First-principles data

Gd<sub>2</sub>MgB<sub>4</sub>O<sub>10</sub> (P2<sub>1</sub>/c)
functional: r²SCAN
maximum local moment m<sub>max</sub>: 6.85 Bohr magnetons
magnetic polarization J: 0.00 T
E(lowest non-FM order) − E(FM): -2 meV per magnetic atom

KEuCo<sub>4</sub>P<sub>4</sub> (Cmmm)
functional: r²SCAN
remark: the magnetic order is undecided
maximum local moment m<sub>max</sub>: 6.81 Bohr magnetons
magnetic polarization J: 0.60 T
absolute value of the spin polarization at E<sub>F</sub>: 51 %
E(lowest non-FM order) − E(FM): 0.0 meV per magnetic atom

Fe<sub>2</sub>Co<sub>3</sub>Al (P-3m1)
functional: r²SCAN
maximum local moment m<sub>max</sub>: 3.04 Bohr magnetons
magnetic polarization J: 1.71 T
absolute value of the spin polarization at E<sub>F</sub>: 100 %
E(lowest non-FM order) − E(FM): 126 meV per magnetic atom

LaZr2Si (P42/n)
functional: r²SCAN
remark: the magnetic order is undecided
maximum local moment m<sub>max</sub>: 0.14 Bohr magnetons
magnetic polarization J: 0.04 T
absolute value of the spin polarization at E<sub>F</sub>: 13 %
E(lowest non-FM order) − E(FM): 2 meV per magnetic atom